| Compound | Symmetry | System | Functional | Remark | Result |
|---|---|---|---|---|---|
| L12 PtNi3 | Pm-3m | on the lattice of PtCu3 | EAM (force field) | - | lowest optical-branch frequency at the BZ center (negative for an imaginary mode) 145.4 cm-1 |
| rhombohedral Co3SeSn2S | #160 | - | PET-OMat-S (machine-learned potential) | without LO-TO splitting | ω_max(Γ) 414 cm-1 |